Within harmonic transition-state theory on optB88-vdW//rev-vdW-DF2, CH3CHOH* → CH3CHO* + H* on Ru(0001) (remark: the same calculation in rev-vdW-DF2 missed its lab check on barriers) is found to have a log10(kf/s⁻¹) at 200 °C of 7.4, a log10(kf/s⁻¹) at 300 °C of 8.4, a log10(kf/s⁻¹) at 400 °C of 9.2 and a 300 °C reverse rate constant per site at unit coverages, log10(k/s⁻¹) of 2.7.
SiHF* → SiF* + H* on Mo(110) was studied in harmonic transition-state theory on rev-vdW-DF2 (remark: this method missed its lab check on barriers), where its log10(kf/s⁻¹) at 200 °C equals 11.7, its log10(kf/s⁻¹) at 300 °C equals 11.9, its log10(kf/s⁻¹) at 400 °C equals 12.1 and its 300 °C reverse rate constant per site at unit coverages, log10(k/s⁻¹) equals 8.4.